Calculated properties

Calculations on the (11-20) surface of GaAlBi2 (P3m1) (11.2 Å film) with DFT-PBE yield an electron affinity (EA) of 3.89 eV.
With LAK, we obtain for a 2D sheet of PtSe2 (platinum selenide) an electron affinity (EA) of 4.35 eV.